Computed values

crystal  space group  system  method  remark  result
gaseous SiFClI  -  name: chlorofluoroiodosilyl radical  G0W0@ωB97X-D3(BJ)//ωB97X-D3(BJ)  not checked against measurements  EB of occupied level 1 (numbered from the HOMO, degenerate levels grouped) 9.2 eV; EB of occupied level 2 (numbered from the HOMO, degenerate levels grouped) 10.6 eV; EB of occupied level 3 (numbered from the HOMO, degenerate levels grouped) 10.8 eV; EB of occupied level 4 (numbered from the HOMO, degenerate levels grouped) 12.4 eV; EB of occupied level 5 (numbered from the HOMO, degenerate levels grouped) 12.8 eV; EB of occupied level 6 (numbered from the HOMO, degenerate levels grouped) 13.1 eV
Si(001)-(2×1) slab with the remaining surface sites passivated by hydrogen  -  band of the umbrella of GeH3 bonded to Si (one mode per cell) at the reacting site after the step Ge2H6(g) → GeH3* + GeH3* (at the two atoms of one dimer (bare Si and bare Sn)), A_cell = 2.4 nm²  GGA-PBEsol  the product may have lower forms  harmonic vibrational wavenumber ν̃ 743 1/cm
cleavage of the Ge–Si bond by aqueous F⁻ in the Ge(OH)F2-SiH3 cluster model of SiGe  -  3 added explicit waters, c(etchant) = 1 mol/L, along the associative path  DLPNO-CCSD(T)/CBS//B3LYP-D4 plus ωB97M-V/SMD solvation  this method missed its lab check; the change with temperature is unreliable; ωB97M-V's barriers for Ge and SiGe are far above those from measured etch rates  lg(k/s⁻¹) per bond from Eyring theory at 80 °C and c(etchant) = 1 mol/L -15.1
hydroxylated m-HfO2(-111) termination (per nm²: 2.3 terminal OH, 2.3 μ-OH, 2.3 H2O)  -  N atom (in C8H24N4Ta; bonded to 2 C and Ta; one of 3 alike) of the adsorbed product of the step O-H* + Ta(NMe2)5 → O-Ta(NMe2)4* + HNMe2, areal coverage of 0.76 per square nanometer  r2SCAN ΔSCF on r2SCAN+rVV10 geometries  not checked against measurements; the product may have lower forms  ΔBE(N 1s) referenced to N with 2 C neighbors and one Ta neighbor in gaseous Ta(NMe2)5, 5-atom average -0.25 eV; initial-state component of the N 1s core-level shift (CLS) with respect to N bonded to 2 C and Ta in the free Ta(NMe2)5 molecule, averaged over the 5 such atoms 0.76 eV; relaxation contribution to the N 1s BE shift relative to N bonded to 2 C and Ta in the free Ta(NMe2)5 molecule, a mean over 5 such atoms -1.01 eV
an extra Li atom in amorphous W2C  -  relaxed from the largest voids, mean over sites  RPBE on r2SCAN geometries  the same calculation in r2SCAN missed its lab check; a learned potential made the glass; the glass settled further at some sites; other atoms move most in some hops; single hops understate the barrier to diffusion  minimum migration energy for one hop 2.55 eV; insertion energy at the transition state of the easiest hop, with respect to bulk Li 2.53 eV
an extra Rb atom in porous organosilicate glass (SiCOH) with two methyl groups to three Si  -  charge +1, mean over cells  r²SCAN  not checked against measurements; the glass is a bond-switching model  Em for migration 10 Å away from the lowest-energy site 0.57 eV
Al vacancy near the pseudomorphic Al0.25Ga0.75N/GaN(0001) interface  -  1.6 Å into Al0.25Ga0.75N from interface 1, Ga-face (0001) GaN against Al0.25Ga0.75N, site bonded to 4 N  r²SCAN  one site in one model; the defect moves or rebonds away from this site; a broken-symmetry spin state; the same calculation in HSE06 missed its lab check  Hubbard U of the defect level, U_eff, with q = +2 as the middle charge state -0.40 eV; Hubbard U of the defect level, U_eff, with q = +1 as the middle charge state 0.06 eV
the aqueous cleavage of the Hf-O bond of Hf(OH)3-OTi(OH)3 (a cluster model of doped or mixed HfO2) by acid hydrolysis with H3O⁺  -  3 further explicit waters, etchant at 1 mol/L, hydrolysis  ωB97M-V/C-PCM//B3LYP-D4  this method missed its lab check; includes the metal's uptake of water; the metal may hold too few waters; forms with a further bridge, which can be much lower, were left out  free energy change from the separate reactants to the Hf-O bond-breaking transition state at 25 °C -30.7 kJ/mol
a-In–Ga–Zn–O with cation ratio In:Ga:Zn = 2:1:3  -  In atom (bonded to 6 O at 2.09 to 2.39 Å), defect-free, melt-quenched sample 5  r²SCAN  such values missed their lab check, which had only other elements; a learned potential made the glass  ¹¹⁵In NMR quadrupolar coupling parameter C_Q -184 MHz; η (EFG) 0.84
zinc-blende AlAs  F-43m  vacancy of As next to interstitial H, charge +2, C3v symmetry, local vibrational mode: the 3rd highest of 3, mostly of atoms other than the defect's H, in a phonon gap  r²SCAN  -  mode kinetic energy fraction on Al at 1.66 Å from the defect's H 0.63; fraction of the mode's kinetic energy on a nearby As atom (largest contribution among 3 such atoms) 0.08; mode kinetic energy fraction on the 2nd-largest contributor of 3 nearby As atoms 0.08; fractional contribution of a nearby arsenic atom to the kinetic energy of the mode (3rd highest of 3 such contributions) 0.08; fractional contribution of the defect's hydrogen atom to the kinetic energy of the mode 0.02
β-Si3N4(0001) with 6.0 F and 6.0 NH per nm²  -  etch step (*N)2SiF2 + HF(g) + HF(g) → (*N)SiF3 + *NH + HF(g) (HF breaking the Si-N back bond, with a second HF as the proton's relay; once the site has reacted with 1 HF; the site also has a dative bond to *NH2), 1.50 nm² cell  HSE06-D3(BJ)//r2SCAN+rVV10 with a ωB97M-V cluster correction  not checked against measurements  co-adsorption energy of the two reactant molecules (negative if bound) -0.98 eV
hexagonal lanthanum oxide  -  Zr_La–O_i pair, charge-state-specific ground-state geometry  HSE06  not checked against measurements  trap level Et − Ev (+2/+1) 0.53 eV; d(ET − EV)/dp, +2/+1 level -20 meV/GPa; pressure dependence of the (+2/+1) level depth below EC, d(EC − ET)/dP 25 meV/GPa
Be-doped BP (F-43m, 6.25% of B sites substituted, 2.7×10²¹ cm⁻³)  -  neutral dopants in a periodic supercell, undoped r2SCAN lattice parameters, without SOC  TASK on r2SCAN geometries  not checked against measurements  impurity scattering potential for holes (rms matrix element times cell volume) at q = 0.98 Å⁻¹ and 0.48 eV from the valence band edge 84 eV Å³
Lu-doped polar orthorhombic Hf0.5Zr0.5O2 (Pca2₁) with Lu on 6.25% of cation sites and charge-compensating vacancies on 1.56% of O sites  -  (111) layer under equibiaxial strain of +2%, one Hf15Zr15Lu2O63 special quasi-random cell, domain-wall-free polarization reversal through the tetragonal phase  r2SCAN+rVV10  this method missed its lab check; real films switch at far lower fields  forward intrinsic coercive field (maximum-slope estimate from the switching path) 7.7 MV/cm; backward-switching intrinsic Ec, from the steepest gradient of the energy–polarization path 7.5 MV/cm
freestanding AlN thin film with (0001) orientation and 6 cation layers derived from the wurtzite structure (P63mc)  -  2×2 supercell, 1 OH⁻ adsorbed on the positive surface and as many H⁺ on the negative surface per 33 Å² cell  r2SCAN+rVV10  not checked against measurements; unsure, as the film's gap is nearly or fully closed in r2SCAN+rVV10; it may have no barrier to the lower form; sensitive to the arrangement of H; only metastable  vacuum level step across the film (positive-polarization side minus negative-polarization side) -3.46 eV
amorphous Ti54W36N10  -  melt-quenched  GGA-PBEsol  a learned potential made the glass  min. N–N NN distance 2.49 Å; shortest N–W nearest-neighbor distance 2.03 Å; shortest N–Ti nearest-neighbor distance 1.94 Å; min. W–W NN distance 2.47 Å; shortest W–Ti nearest-neighbor distance 2.41 Å; min. Ti–Ti NN distance 2.34 Å